| Crystal | Symmetry | Case | Theory | Remark | Substitution energy E_sub [eV] |
|---|---|---|---|---|---|
| Ca2CuGe2 | C2/m | Hf substituting for Ca (11-fold site), 1 in 12 | PBEsol | - | 0.47 |
| Ta2MoZn | P4/mmm | In substituting for Zn, 1 in 8 | r2SCAN | - | 0.55 |
| Mg2Cd2ZnTe5 | Cm | Sb substituting for Te (site 1 of 5), 1 in 15 | PET-OMat-S (machine-learned potential) | - | 1.88 |
| Na2TcI6 | R-3 | Se substituting for I, 1 in 24 | HSE06 | doubtful: it includes the strain energy of another functional's geometry | -0.66 |
| Na2ZnSn2S6 | Fdd2 | In substituting for Sn, 1 in 8 | PET-OMat-S (machine-learned potential) | - | 0.49 |
| HgZn₅Se₃Te₃ | Cm | iodine incorporated on the tellurium sublattice (site 2 of 3), substituted fraction x = 1/9 | LDA | doubtful: it includes the strain energy of another functional's geometry | 0.40 |
| Hg2STe | I-42d | Br substituting for S, 1 in 8 | LDA | doubtful: it includes the strain energy of another functional's geometry | -0.08 |
| A15 Ti₃Au | - | hafnium incorporated on the gold sublattice, substituted fraction x = 1/8 | LDA | doubtful: it includes the strain energy of another functional's geometry | 2.62 |